Calculated properties

Q: What does r2SCAN+rVV10 give for Pm-3m ScPt3(100) on Fd-3m MgIn2S4(100) (remark: this method failed a lab check: work of separation)?
A: The work of separation (WoS) is 2.03 J/m2.

Task: estimate the r2SCAN+rVV10 result for P6_3/mmc MoS2 (0001) covered by Fm-3m InTe (111).
Answer: shortest nearest-neighbor distance across the interface 3.27 angstrom and interface dipole Δ -0.58 eV

Task: estimate the r2SCAN+rVV10 with HSE06 band edges result for the SrF2 (111)–Fe (110) interface.
Answer: electron Schottky barrier 3.12 eV

Q: What does r2SCAN+rVV10 give for P-43m Cu3NbS4 (110) covered by P4_12_12 MgAs4 (100)?
A: The shortest nearest-neighbor distance across the interface is 2.30 angstrom.

Q: What does r2SCAN with hybrid band edges give for a-Sr0.6Ta0.4O1.6 on top of 4H-SiC (remark: a learned potential made the glass)?
A: The VBO (barrier for holes) is 3.152 eV.

Q: What does dielectric-dependent PBE0 give for a-Ga0.8B0.2O1.09N0.27 on top of 4H-SiC (remark: a learned potential made the glass)?
A: The computed electronic band gap of the insulating layer is 4.324 eV.

Task: estimate the r2SCAN+rVV10 result for P-4m2 AlGaAs2 (112) [zincblende (110)] covered by R-3m KErTe2 (10-14).
Answer: work of separation (WoS) 0.36 J/m2, shortest nearest-neighbor distance across the interface 2.65 angstrom and interface dipole Δ -0.82 eV

Q: What does r2SCAN+rVV10 give for P4_2/nmc ZrO2 (001) covered by I-4 ZnGa2Se4 (001)?
A: The work of separation (WoS) is 0.73 J/m2, the shortest nearest-neighbor distance across the interface is 1.90 angstrom and the interface dipole Δ is 1.18 eV.